SevenNet-0 (machine-learned potential) predicts that ordered Hf0.5Ti0.5Se2 (Pm, #6) has a relative energy vs. the P21/m ordering with 50% heteroatomic pairs of 0.081 meV per atom.